crystal; space group; case; theory; substitution energy [eV]
Sr3SeTe2; C2/m; S substituting for Se, 1 in 5; PBEsol; -0.10